First-principles data

Compound; Space group; Method; Result; observed
La₂Au₆Zn; P3̄m1; r2SCAN; "perceptual lightness L* 83; a* (CIELAB colour) -2; yellowness (b*) 9; CIELAB chroma 9"; -
CDO-type zeolite SiO₂; Cmcm; r2SCAN; E_form -2.98 eV/atom; SiO2 (low-temperature quartz, P3121): formation enthalpy = -3.149 eV/atom (298 K)
CuMn(SeO₄)₂; C2/m; r2SCAN+U; "mean combined spin moment of each Cu atom and the polarization it induces 1 μB; mean combined spin moment of each Mn atom and the polarization it induces 5 μB"; -
IrCu₃; P4/nmm; r2SCAN; "reflectance at 450 nm 66 %; reflectance at 550 nm 67 %; reflectance at 633 nm 69 %; reflectance at 650 nm 69 %"; -
CaAgIn₆; Cmmm; r2SCAN; "electric field gradient (EFG) Vzz at calcium nuclei -0.64 ×10²¹ V/m²; quadrupole asymmetry parameter for calcium 0.84; magnitude of the Ca quadrupole coupling constant 0.630 MHz; highest ν_NQR(Ca) 0.125 MHz; electric field gradient (EFG) Vzz at silver nuclei 5.98 ×10²¹ V/m²; quadrupole asymmetry parameter for silver 0.29"; -
ordered Ba₀.₅Sr₀.₅Mg₂; F4̄3m; r2SCAN; calculated energy band gap 0.00 eV; -
YCu₂Al₃; P6/mmm; r2SCAN; "closest Cu–Al contact distance 2.53 angstrom; closest Y–Cu contact distance 3.07 angstrom"; -
HfPdIn; P6̄2m; r2SCAN; "plasma energy 2.53 eV; vF,rms 3.56 ×10⁵ m/s; product of resistivity and mean free path 29.9 ×10⁻¹⁶ Ω m²; ωp,min 0.84 eV; plasma frequency along the direction where it is highest 4.21 eV; best-axis ρλ 11.0 ×10⁻¹⁶ Ω m²"; -
FePd4PtP; P4/mmm; r2SCAN; "per-atom electron population of the occupied Fe(3d) states 6.3; band center ε_3d − EF of occupied Fe states -4.12 eV; per-atom electron population of the occupied Pd(4d) states 9.2; band center ε_4d − EF of occupied Pd states -3.43 eV; per-atom electron population of the occupied Pt(5d) states 9.1; band center ε_5d − EF of occupied Pt states -3.17 eV"; -
LiCeZrS₄; Imma; r2SCAN; "(ρλ)_max (worst transport axis) 573 ×10⁻¹⁶ Ω m²; degree of transport spin polarisation 23 %"; -
NiRh₃Pt; C2/m; r2SCAN; D(EF) 1.32 per eV per atom; -
Ni₂RuInC; P4/mmm; r2SCAN; "3d-projected local density of states at the Fermi level per eV per nickel atom 0.49; 4d-projected local density of states at the Fermi level per eV per ruthenium atom 0.83; 5s-projected local density of states at the Fermi level per eV per indium atom 0.008; 5p-projected local density of states at the Fermi level per eV per indium atom 0.19; 2p-projected local density of states at the Fermi level per eV per carbon atom 0.24"; -
Sr3TeS2; Immm; HSE06; calculated energy band gap 2.64 eV; -
CrMoO₄; Cmmm; r2SCAN+U; K0 240 GPa; -
AgZnRhF₆; P3̄1c; HSE06; "calculated Eg^dir 4.03 eV; calculated fundamental gap including spin–orbit effects 3.87 eV"; -
TlFeCr₂O₈; C2/m; r2SCAN+U shifted to the HSE06 gap; "long-wavelength refractive index 2.21; ε_inf 4.91; n(589 nm) 2.37; birefringence in the long-wavelength limit 0.079; double refraction for 589 nm light 0.110; Abbe number Vd 8.8"; -